With r²SCAN+rVV10, we obtain for one Na adatom on free-standing graphene with a V2(H)4 divacancy, i.e. one H bonded to each of the 4 rim atoms (in its adsorbed configuration) (remark: the spin state depends on the k-mesh) a Hirshfeld magnetic moment of Na of 0.01 μB and a total spin moment of the cell of 0.94 μB.